Simulation summary

compound	space group	case	method	remark	result	experiment
Cs2SnCl6	P-3m1	neutral Cl vacancy, 27-atom cell	HISS	-	calculated widest band gap in the vicinity of the Fermi level 2.494 eV; calculated energy separation between the highest filled and lowest empty states 1.506 eV; net spin magnetic moment per cell 1 μ_B; largest local spin magnetic moment μ_spin 0.255 μ_B	undoped Cs2SnCl6 (vacancy-ordered double perovskite, Fm-3m): band gap = 3.9 eV
K2TlSbCl6	R3	-	MN12-SX	-	calculated widest band gap in the vicinity of the Fermi level 3.527 eV; calculated energy separation between the highest filled and lowest empty states 3.527 eV	-
ordered Sn₀.₄Si₀.₆	No. 119	Ge-on-Sn substitution (site 2 of 3), 1 in every 12 substituted	HSE06	-	calculated widest band gap in the vicinity of the Fermi level 0.609 eV; calculated energy separation between the highest filled and lowest empty states 0.609 eV	-
ordered In₀.₆Ga₀.₄P₀.₄Sb₀.₆	No. 5	Zn-on-Ga substitution, 1 in every 6 substituted	HSE06	-	calculated widest band gap in the vicinity of the Fermi level 0.745 eV; calculated energy separation between the highest filled and lowest empty states 0.000 eV	-
YScAlInN₄	No. 10	-	GW (G0W0@HSE06)	-	calculated widest band gap in the vicinity of the Fermi level 2.653 eV; calculated energy separation between the highest filled and lowest empty states 2.653 eV	-
GaAl2P3	P3m1	Ge substituting for Ga (site 2 of 2), 1 in 8	WC	doubtful: the moment doesn't fit the electron count, so bands are partly filled on this k-mesh	calculated widest band gap in the vicinity of the Fermi level 0.717 eV; calculated energy separation between the highest filled and lowest empty states 0.000 eV	-
In₆P₅As	No. 115	S-on-P substitution (site 2 of 3), 1 in every 10 substituted	HSE06	-	calculated widest band gap in the vicinity of the Fermi level 0.816 eV; calculated energy separation between the highest filled and lowest empty states 0.000 eV	-
Cs3RbTe2	P-4m2	-	HSE06	-	calculated widest band gap in the vicinity of the Fermi level 2.516 eV; calculated energy separation between the highest filled and lowest empty states 2.516 eV	-
ordered Rb₀.₈K₀.₂F	No. 87	-	HSE06	-	calculated widest band gap in the vicinity of the Fermi level 7.710 eV; calculated energy separation between the highest filled and lowest empty states 7.710 eV	-
Rb₂KAt₃	No. 164	-	AM05	-	calculated widest band gap in the vicinity of the Fermi level 3.058 eV; calculated energy separation between the highest filled and lowest empty states 3.058 eV	-
GaAlB2As4	Amm2	-	DD-RSH-CAM	-	calculated widest band gap in the vicinity of the Fermi level 1.227 eV; calculated energy separation between the highest filled and lowest empty states 1.227 eV	-
wurtz-stannite Cu₂HgSiS₄	-	-	HISS	-	calculated widest band gap in the vicinity of the Fermi level 2.288 eV; calculated energy separation between the highest filled and lowest empty states 2.288 eV	-